Calculated properties

crystal & symmetry & method & lowest optical phonon frequency at Γ (imaginary shown as negative) [cm-1] \\
\hline
In4BPAs4 & Imm2 & PBEsol & -111.6 \\